Simulation summary

[r2SCAN meta-GGA] Nb3VSe6 (P6322): bulk modulus B = 81 GPa
[r2SCAN meta-GGA] FeNi6Pt (P4/mmm): modulus of rigidity = 94.3 GPa, elastic modulus = 247 GPa, lateral contraction ratio ν = 0.31, crystal density = 11 g/cc, inverse volume compressibility = 219 GPa, elastic anisotropy (universal index) = 0.64
[r2SCAN meta-GGA] tetragonal Mn2Fe (I4/mmm): Mn 3d partial density of states at the Fermi level per eV per Mn atom = 0.74, Fe 3d partial density of states at the Fermi level per eV per Fe atom = 0.72
[r2SCAN+rVV10] trigonal Ge2Sb2Se5 (P-3m1): average Bader volume of Ge = 18.0 Å3, average Bader volume of Sb = 22.3 Å3, average Bader volume of Se = 28.6 Å3
[r2SCAN meta-GGA] rhombohedral Pd3Au2Sn2 (R-3m): V/N = 17.8 Å³ per atom
[r2SCAN meta-GGA] cubic Cu4AgSn (F-43m), tin-119 Mössbauer spectra: tin isomer shift referenced to SnO2 or CaSnO3 = 1.84 mm/s, Sn quadrupole splitting = 0.00 mm/s
[HSE06 hybrid DFT] MnSbF2 (R-3m): largest magnitude of the magnetisation integrated over one Mn-centred atomic sphere = 4.27 μ_B
[r2SCAN meta-GGA] orthorhombic MgRhCuAu (Pmmm): main component V_zz of the EFG tensor at Cu = 2.89 ×10²¹ V/m², η_Q(Cu) = 0.13, absolute value of eQV_zz/h at the copper nucleus = 15.4 MHz, highest NQR transition frequency for Cu = 7.71 MHz